{"compound": "underdense amorphous InGaZnO₄ of density 5.53 g/cm³", "system": "O atom (bonded to 1 Ga and 2 Zn at 1.83 to 1.98 Å), quenched structure 3, no defects", "method": "HSE06 on r²SCAN geometries", "remark": "such values missed their lab check; a learned potential made the glass", "C_Q(¹⁷O) [MHz]": -4.68}